Calculated properties

When interstitial gold (Au_{i}) in wurtzite gallium nitride (charge +2, spin 1/2, about Cs symmetry, nucleus: Ga with 4 N at 1.88 to 2.22 Å, 1 Au at 2.33 Å and 3 Ga at 2.57 to 2.73 Å, part of the defect, 3.54 Å from the atom with the most spin) is calculated with r2SCAN on HSE06 geometries, the quadrupole coupling eQVzz/h of ⁶⁹Ga is -48.5 MHz and the net spin on the atom (in its Voronoi cell) is -0.001 electrons.